First-principles data

According to rVV10, ordered Hf0.25Zr0.25Ti0.5S2 (space group P3m1) (-3% [11-20] uniaxial strain, lateral dimensions fixed) (remark: without LO-TO splitting) has a top zone-centre optical mode of 366 cm^-1.